Simulation summary

Within PBEsol, Sn (Imma) is found to have a DOS within ~0.4 eV of E_F of 0.469 states/eV per atom.
Within SCAN, B13N2 (R-3m) (at 8 GPa) is found to have a DOS within ~0.4 eV of E_F of 0.170 states/eV per atom.
Within r2SCAN+D3(BJ), monoclinic MoTe2 (P21/m) is found to have a DOS within ~0.4 eV of E_F of 0.302 states/eV per atom.
Within PBE, monoclinic Ga4Cr (C2/m) (-1% biaxial strain in the (001) plane) is found to have a DOS within ~0.4 eV of E_F of 0.482 states/eV per atom, a largest single-site spin moment (m_max) of 2.316 μB, an energy relative to the unstrained structure of 1.285 meV per atom and a ⟨σ_∥⟩ (tension positive) of -1.254 GPa.
Within PBEsol, TaVN2 (P3m1) is found to have a DOS within ~0.4 eV of E_F of 0.550 states/eV per atom.
Within r2SCAN, FeRu (Fd-3m) (remark: not the ground state) is found to have a DOS within ~0.4 eV of E_F of 1.008 states/eV per atom, a spin polarization ratio near the Fermi energy of 5.06 % and a largest single-site spin moment (m_max) of 2.750 μB.
Within PBE, tetragonal InAlB2Sb4 (P-4m2) (+2% biaxial strain in the (110) plane, other dimensions held) is found to have a DOS within ~0.4 eV of E_F of 0.154 states/eV per atom, an energy relative to the unstrained structure of 8.350 meV per atom and a ⟨σ_∥⟩ (tension positive) of 2.523 GPa.
Ta2Si4C5Ge (P3m1) was studied in r2SCAN, where its DOS within ~0.4 eV of E_F equals 0.313 states/eV per atom.
Within PBEsol, ZrOs2 (P63/mmc) (+2.4% biaxial strain in the (0001) plane, other dimensions held) is found to have a DOS within ~0.4 eV of E_F of 0.964 states/eV per atom, an energy relative to the unstrained structure of 36.99 meV per atom and a ⟨σ_∥⟩ (tension positive) of 13.96 GPa.
Within PBEsol, monoclinic MoTaN2 (C2/m) (-0.8% uniaxial strain along [010]) is found to have a DOS within ~0.4 eV of E_F of 0.378 states/eV per atom.
trigonal Sb3B5N8 (P3m1) was studied in PBE+D4, where its DOS within ~0.4 eV of E_F equals 0.090 states/eV per atom.
Within r2SCAN, WMoAl10 (P312) (at 12 GPa) is found to have a DOS within ~0.4 eV of E_F of 0.154 states/eV per atom.